Relaxed structures from a DFT study of the reaction GeH4(g) + NH2* → NH(GeH3)* + H2(g) (exchange with a surface group; the molecule's Ge atom gives one of its own H atoms to the leaving group, and takes the surface's) at a surface Al atom on otherwise clean AlN(10-10)

They can include metastable forms and reference structures, such as a clean host or a free molecule. Learned potentials proposed many of the starting structures, and made any amorphous part.

A slab (Al48GeH21N49), relaxed in r2SCAN+rVV10 with the first 48 atoms held:
119
Lattice="12.4152 0 0 0 9.9456 0 0 0 27.5" pbc="T T F"
H 0 4.48 6
H 3.104 4.48 6
H 6.208 4.48 6
H 9.311 4.48 6
H 0 9.453 6
H 3.104 9.453 6
H 6.208 9.453 6
H 9.311 9.453 6
H 0 2.213 6.542
H 3.104 2.213 6.542
H 6.208 2.213 6.542
H 9.311 2.213 6.542
H 0 7.186 6.542
H 3.104 7.186 6.542
H 6.208 7.186 6.542
H 9.311 7.186 6.542
Al 0 0 7.501
Al 3.104 0 7.501
Al 6.208 0 7.501
Al 9.311 0 7.501
N 0 1.898 7.501
N 3.104 1.898 7.501
N 6.208 1.898 7.501
N 9.311 1.898 7.501
Al 0 4.973 7.501
Al 3.104 4.973 7.501
Al 6.208 4.973 7.501
Al 9.311 4.973 7.501
N 0 6.871 7.501
N 3.104 6.871 7.501
N 6.208 6.871 7.501
N 9.311 6.871 7.501
Al 1.552 2.486 8.397
Al 4.656 2.486 8.397
Al 7.76 2.486 8.397
Al 10.863 2.486 8.397
N 1.552 4.385 8.397
N 4.656 4.385 8.397
N 7.76 4.385 8.397
N 10.863 4.385 8.397
Al 1.552 7.459 8.397
Al 4.656 7.459 8.397
Al 7.76 7.459 8.397
Al 10.863 7.459 8.397
N 1.552 9.357 8.397
N 4.656 9.357 8.397
N 7.76 9.357 8.397
N 10.863 9.357 8.397
N 1.557 1.882 10.179
N 4.656 1.874 10.166
N 7.755 1.882 10.179
N 10.864 1.879 10.184
Al 1.551 4.932 10.195
Al 4.656 4.941 10.185
Al 7.76 4.932 10.195
Al 10.864 4.934 10.201
N 1.552 6.844 10.179
N 4.656 6.849 10.178
N 7.759 6.843 10.179
N 10.863 6.847 10.18
Al 1.551 9.918 10.195
Al 4.656 9.916 10.193
Al 7.76 9.918 10.195
Al 10.864 9.913 10.198
Al 0 7.455 11.048
Al 3.101 7.462 11.037
Al 6.211 7.462 11.038
Al 9.311 7.454 11.048
Al 0.007 2.48 11.056
Al 3.122 2.469 11.068
Al 6.189 2.469 11.067
Al 9.306 2.48 11.054
N 0.004 4.366 11.094
N 3.117 4.364 11.087
N 6.194 4.364 11.088
N 9.308 4.366 11.095
N 0.001 9.34 11.088
N 3.103 9.339 11.082
N 6.208 9.34 11.082
N 9.311 9.34 11.087
N 0.008 1.857 12.895
N 3.122 1.873 12.865
N 6.189 1.874 12.865
N 9.306 1.857 12.892
Al 3.064 4.92 12.906
Al 6.247 4.92 12.906
N 0.004 6.822 12.884
N 3.108 6.817 12.88
N 6.204 6.817 12.88
N 9.307 6.822 12.885
Al 3.099 9.927 12.947
Al 6.211 9.928 12.949
Al 0.002 4.918 12.97
Al 9.309 4.919 12.97
Al 0.001 9.902 12.962
Al 9.311 9.901 12.961
Al 1.58 2.576 13.549
Al 7.735 2.576 13.54
Al 10.864 2.59 13.534
Al 1.555 7.571 13.522
Al 4.655 7.6 13.481
Al 7.757 7.572 13.523
Al 10.863 7.563 13.526
N 1.561 4.337 13.737
N 4.655 4.337 13.724
N 7.75 4.335 13.738
N 10.863 4.341 13.735
N 1.557 9.317 13.72
N 4.655 9.334 13.705
N 7.754 9.318 13.72
N 10.863 9.312 13.724
Al 4.653 2.425 13.835
H 4.651 4.627 14.705
N 4.622 1.996 15.59
H 4.611 0.996 15.765
H 4.79 4.446 16.735
Ge 4.908 2.96 17.105
H 6.306 2.736 17.698
H 3.868 2.644 18.182
